First-principles data

Q: What does rVV10 give for a neutral Te vacancy (next to 1 Cr and 2 Ti) in Ti3CrTe8 in R-3m (24-atom cell)?
A: The average outward breathing displacement of the defect's nearest neighbours is 0.247 Å and the maximum atomic displacement in the host lattice is 0.285 Å.

Task: estimate the HSEsol result for the (100) surface of tetragonal Pt2AgZn2 in P4/mbm (11.0 Å film).
Answer: E_vac − EF 4.73 eV